Calculated properties

compound; space group; case; theory; average electron effective mass [m0]
NaInSe2; R-3m, #166; in the unit cell of NaInS2; TASK; 0.37